DFT results

| Compound | Space group | Case | Method | Remark | Result | expt. |
|---|---|---|---|---|---|---|
| RbCuSe | P6_3/mmc, #194 | - | PBEsol | - | second-order elastic constant C33 53.79 GPa; second-order elastic constant C44 17.19 GPa; Hill-averaged Poisson ratio 0.249; longitudinal wave velocity of the polycrystalline aggregate 3.801 km s⁻¹; polycrystalline transverse sound velocity 2.197 km s⁻¹; θD from the mean sound velocity 247.1 K | - |
| TaNbRh2In | Cmcm | - | optPBE-vdW | - | formation energy -0.37 eV/atom | - |
| ZrPdNiSi2 | I-4m2, #119 | - | PBEsol+SOC | - | near-Fermi-level density of states (DOS, window half-width ≈ 0.2 eV) 0.604 states/eV per atom | - |
| trimanganese silicide (Mn3Si) | P4/mmm, #123 | - | r²SCAN+SOC | doubtful: the cells may be in different spin or electronic states, so their differences needn't come from the stated change | maximum local spin moment 2.445 μB | Mn3Si (D0_3, Fm-3m): ordered moment 0.19 μB (for Mn, 4.2 K, B/D sites) |
| Rb2VF4 | I4/mmm, #139 | under biaxial strain of +1% in the (001) plane | WC | - | maximum local spin moment 2.685 μB | - |
| Na2InScS4 | P-3m1, #164 | - | HSE06 | - | calculated direct band gap 3.162 eV; hole eff. mass (directional harmonic avg.) 0.595 m_e; arithmetic mean of the Voigt and Reuss shear moduli 27.39 GPa; Young's modulus E in the Hill approximation 70.27 GPa; second-order elastic constant C11 115.6 GPa; second-order elastic constant C12 35.50 GPa | - |
| OII-hafnia | - | - | r2SCAN | - | lowest zone-centre optic mode frequency (negative when imaginary) 83.10 cm⁻¹ | - |
| orthorhombic NiGe | Pnma | - | vdW-DF2 | - | near-Fermi-level density of states (DOS, window half-width ≈ 0.2 eV) 0.330 states/eV per atom | - |
| VNi6In | P4/mmm, #123 | - | r2SCAN | - | formation energy -0.16 eV/atom | - |
| La2Co8AlGa | Immm | - | r2SCAN | - | magnetic moment per atom 1.03 Bohr magnetons per atom | - |
| Rb2Li2SiO4 | C2/m | - | SCAN | - | electron effective mass m* 0.39 m_e | - |
| Ti2ZrZn3 | P4/mmm, #123 | - | PBEsol | - | mean atomic volume 15.9 Å³/atom | - |